Computed values

## Al4 Co6 Cu1 Ni1 (I4/mmm)
PBEsol+DMFT results
largest lasting moment of a d shell in the paramagnet: 0.431 μB
largest instantaneous moment of a d shell: 1.434 μB
mass enhancement of the quasiparticles: 1.887

## (001)-oriented Ge2 La1 Ni1 surface (Cmcm), film thickness 4.2 Å
PBEsol+DMFT results
largest lasting moment of a d shell in the paramagnet: 0.090 μB
largest instantaneous moment of a d shell: 1.007 μB
mass enhancement of the quasiparticles: 1.122

## nickel nitride (P6₃22), C replacing N (CN), substitution level 1/6
PBEsol+DMFT results
largest lasting moment of a d shell in the paramagnet: 0.100 μB
largest instantaneous moment of a d shell: 1.076 μB

## B20 PtAl, Mn replacing Pt (MnPt), 3.12% Mn doping
PBEsol+DMFT results
largest lasting moment of a d shell in the paramagnet: 3.650 μB
largest instantaneous moment of a d shell: 3.788 μB

## P2 Ru1 Sc6 (P31m)
PBEsol+DMFT results
largest lasting moment of a d shell in the paramagnet: 0.000 μB
largest instantaneous moment of a d shell: 1.478 μB

## Ge5 Mo1 N8 (Pmma), closely spaced impurity pair
PBEsol+DMFT results
largest lasting moment of a d shell in the paramagnet: 0.835 μB
largest instantaneous moment of a d shell: 1.856 μB

## FePd9Sn2 (P4/mmm)
PBEsol+DMFT results
largest lasting moment of a d shell in the paramagnet: 3.032 μB
largest instantaneous moment of a d shell: 3.131 μB

## Cr1 Hf4 N3 (P6₃/mmc), Ti replacing Hf (TiHf) (3-fold site), 4.17% Ti doping
PBEsol+DMFT results
largest lasting moment of a d shell in the paramagnet: 3.313 μB
largest instantaneous moment of a d shell: 3.645 μB

## (001)-oriented F4 Li1 Mn1 surface (P2₁/c), film thickness 13.1 Å
PBEsol+DMFT results
largest lasting moment of a d shell in the paramagnet: 3.928 μB
largest instantaneous moment of a d shell: 3.981 μB

## Fe6Co3PtNi2 (P4/mmm), Zn substituting for Fe (site 2 of 3), 16.7% Zn
PBEsol+DMFT results
largest lasting moment of a d shell in the paramagnet: 2.551 μB
largest instantaneous moment of a d shell: 2.769 μB

## Co4 In1 Mn2 Zn1 (P4/mmm)
PBEsol+DMFT results
largest lasting moment of a d shell in the paramagnet: 3.370 μB
largest instantaneous moment of a d shell: 3.560 μB

## Fe1 Ge1 Ni6 (P4/mmm), neutral Ge antisite on the Ni site (GeNi) (next to 4 Ge and 8 Ni), simulation box of 32 atoms
PBEsol+DMFT results
largest lasting moment of a d shell in the paramagnet: 2.601 μB
largest instantaneous moment of a d shell: 2.801 μB

## B2 Mn3 (P4/mbm)
PBEsol+DMFT results
largest lasting moment of a d shell in the paramagnet: 1.102 μB
largest instantaneous moment of a d shell: 2.211 μB
mass enhancement of the quasiparticles: 2.509

## L12 Pd₃Sn (Pm3̄m), Ru replacing Sn (RuSn), substitution level 1/8
PBEsol+DMFT results
largest lasting moment of a d shell in the paramagnet: 2.008 μB
largest instantaneous moment of a d shell: 2.318 μB

## K2 La1 O6 Ru1 (Fm3̄m), Ba replacing K (BaK), substitution level 1/6
PBEsol+DMFT results
largest lasting moment of a d shell in the paramagnet: 0.970 μB
largest instantaneous moment of a d shell: 1.889 μB

## ordered Mg₀.₁₂₅Cd₀.₅Zn₀.₃₇₅S (Cm), Cu replacing Cd (CuCd) (site 3 of 4), 12.5% Cu doping
PBEsol+DMFT results
largest lasting moment of a d shell in the paramagnet: 0.010 μB
largest instantaneous moment of a d shell: 0.219 μB